{"compound": "Zn0.375Cd0.625Se/Zn0.6875Cd0.3125Se0.25Te0.75 on InP(001)", "method": "HSE06 + spin-orbit coupling", "Ec(Zn0.6875Cd0.3125Se0.25Te0.75) - Ec(Zn0.375Cd0.625Se) [eV]": 0.747, "Ev(Zn0.375Cd0.625Se) - Ev(Zn0.6875Cd0.3125Se0.25Te0.75) [eV]": -0.838, "calculated band gap of Zn0.375Cd0.625Se [eV]": 1.62, "calculated band gap of Zn0.6875Cd0.3125Se0.25Te0.75 [eV]": 1.53}
{"compound": "I41/a NbO2(100) on P42/mnm TiO2(100)", "method": "r2SCAN+rVV10", "work of separation [J m-2]": 1.08, "shortest nearest-neighbor distance across the interface [Å]": 1.98, "dipole-induced potential shift at the interface [eV]": -1.44}
{"compound": "monoclinic CuAl(001) on top of cubic BaNbO3(100)", "method": "r2SCAN+rVV10", "work of separation [J m-2]": 2.15, "shortest nearest-neighbor distance across the interface [Å]": 1.97, "contact potential [eV]": 2.03}
{"compound": "cubic gallium phosphide (110) on top of zircon-type hafnium silicate (110)", "method": "r2SCAN+rVV10", "work of separation [J m-2]": 0.439, "shortest nearest-neighbor distance across the interface [Å]": 2.03, "dipole-induced potential shift at the interface [eV]": 0.841}